{"formula": "low-density non-crystalline InGaZnO₄ (mass density 4.75 g/cm³)", "case": "O atom (bonded to 3 In and 1 Ga at 1.87 to 2.38 Å), sample 4, generated by quenching, no defect introduced", "xc": "r2SCAN", "remark": "such values missed their lab check; a learned potential made the glass", "quadrupole coupling C_Q of ¹⁷O [MHz]": -2.68, "field-gradient asymmetry η": 0.62}